Calculated properties

[HISS] missing O atom near the interface of SiO₂ with 4H-SiC(11̄00), 1.3 Å into the amorphous SiO2 from interface 1, at a site bonded to 2 Si, Fermi level at the VBM of 4H-SiC, against O2 molecules (remark: one site in one model; not checked against measurements): formation energy, charge state 0 = 5.22 eV
[RPBE//rev-vdW-DF2] c-CH(O)CHCHCHCH/Ir(100) (remark: the same calculation in rev-vdW-DF2 missed its lab check): energy of formation from H₂O(g), CH₄(g) and H₂(g) = 6.28 eV